DFT results

- MgCdZn2O4 (#6): r2SCAN calculated bandgap energy 1.19 eV
- MgCdZnS3 (#156): PBE cell volume per atom 23.1 A^3/atom
- CdZnSeTe (#156), +1% (0001) biaxial strain, out-of-plane dimension fixed: PBE E(ε) − E(0) 1.665 meV/atom, direction-averaged in-plane stress σip (positive for tension) 0.866 GPa
- SbTaBi2I2 (P-6m2): LAK (remark: doubtful: it includes the strain energy of another functional's geometry) formation energy per atom 0.42 eV per atom
- CsCl-type TiRu, biaxial ε∥ = -0.8%, (110) plane: SevenNet-l3i5 (machine-learned potential) (remark: without LO-TO splitting) highest optical phonon frequency at Γ 168 cm^-1
- W3HfSi5 (#8): optB88-vdW formation energy per atom -0.09 eV per atom
- HgZnS2 (#186): Stillinger-Weber (force field) bulk elastic modulus 87 GPa
- ZrSe2 (zirconium diselenide) (#122): MACE-MPA-0 (machine-learned potential) lowest optical-branch frequency at the BZ center (negative for an imaginary mode) 36.63 cm^-1
- cubic BaF2 (Fm-3m): PBE lowest optical-branch frequency at the BZ center (negative for an imaginary mode) 166.4 cm^-1, orientationally averaged electronic relative permittivity εr,∞ 2.329, n∞ (orientational average) 1.526, birefringence (ne − no) 0.000; vs experiment: electronic permittivity 2.1, refractive index 1.4 (at 10000 nm)
- GaS (gallium(II) sulfide), isolated sheet, keeping the GaSe lattice: r2SCAN electron affinity 4.37 eV
- SnGe5C2 (#156): GFN1-xTB (tight binding) cell volume per atom 16.9 A^3/atom
- GeSiO4 (#7), +3% (001) biaxial strain, out-of-plane dimension fixed: LDA calculated Eg^dir 4.553 eV
- Sn3Ge4Se4Te3 (#160), biaxial ε∥ = +1.6%, (0001) plane: rev-vdW-DF2 calculated bandgap energy 0.21 eV
- HfGe2Si3N8 (#8): PBEsol cell parameter a 9.957 Å, b-axis length 5.775 Å, unit cell dimension c 5.788 Å, volumetric mass density 6.336 g/cm3, mean NN distance 1.870 Å, interaxial angle β in the conventional cell 125.0 °
- K2BiSbO6 (#146), biaxial ε∥ = -1.5%, (10-10) plane: PBE E(ε) − E(0) 2.669 meV/atom, direction-averaged in-plane stress σip (positive for tension) -1.500 GPa
- Zn4Se3O (#215), keeping the Zn4S3O lattice: PBE+D4 calculated bandgap energy 0.47 eV